1. ordered Mg0.5Hg0.5Te (space group I-42d), at a pressure of 1 GPa: r²SCAN change in volume -2.418 %
2. Sn4SSeTe2 (space group R-3m), at a pressure of 6 GPa: r²SCAN change in volume -9.479 %
3. NaAlPH (space group P63mc), at a pressure of 5 GPa: r²SCAN change in volume -9.732 %
4. InGaAl2N4 (space group P-42m), at a pressure of 2.5 GPa: r²SCAN change in volume -1.275 %
5. YHBrI (space group P63mc), at a pressure of 3 GPa: HSE06+D3 change in volume -10.37 %
6. ordered Mg0.5Zn0.5O (space group P-4m2), at a pressure of 3 GPa: r²SCAN change in volume -2.044 %
7. tetragonal CHN (space group I4mm), at a pressure of 1.5 GPa: HSE06+D3 change in volume -14.80 %
8. GeSiC (space group P3m1), at a pressure of 9 GPa: r²SCAN change in volume -5.787 %
9. AuCuGa2O4 (space group P-6m2), at a pressure of 4 GPa: HSE change in volume -2.256 %
10. B4N2PAs (space group P3m1), at 3 GPa: r²SCAN change in volume -1.425 %
11. AlB3N4 (space group P-4m2), at a pressure of 12 GPa: r²SCAN change in volume -3.370 %
12. GaAl2Sb3 (space group P3m1), at a pressure of 6 GPa: r²SCAN change in volume -8.534 %
13. tetragonal TlInTe2 (space group I4/mcm), at a pressure of 6 GPa: r²SCAN change in volume -15.54 %
14. Hg2Zn3Se4Te (space group R3m), at a pressure of 8 GPa: r²SCAN change in volume -10.75 %
15. LuBiO3 (space group R-3), at 2 GPa: r²SCAN change in volume -2.168 %
16. BaIn2Ga2 (space group I4/mmm), at 6 GPa: r²SCAN change in volume -9.485 %
17. Al3P2As (space group I-4m2), at a pressure of 2 GPa: r²SCAN change in volume -2.196 %
18. GeSi2 (space group P-3m1), at a pressure of 1 GPa: r²SCAN change in volume -1.090 %
19. RbYIn2F6 (space group R3), at 1.5 GPa: GGA-PBEsol change in volume -10.57 %
20. VAu (space group P4/nmm), at 16 GPa: r²SCAN change in volume -7.207 %
21. ZrTiAs (space group I4/mmm), at 5 GPa: r²SCAN change in volume -3.200 %
22. ordered In0.5Al0.5N (space group R-3m), at a pressure of 12 GPa: r²SCAN change in volume -4.707 %
23. ScGaAl2N4 (space group P3m1), at a pressure of 3 GPa: r²SCAN change in volume -1.556 %
24. ordered Sn0.375Ge0.25Si0.375 (space group P3m1), at a pressure of 0.5 GPa: r²SCAN change in volume -0.810 %
25. IrSF (space group P3m1), at 2 GPa: HSE06+D3 change in volume -4.836 %
26. AsSeCl (space group P3m1), at 1 GPa: HSE06+D3 change in volume -4.302 %
27. chalcopyrite AgAlTe2, at a pressure of 8 GPa: r²SCAN change in volume -11.73 %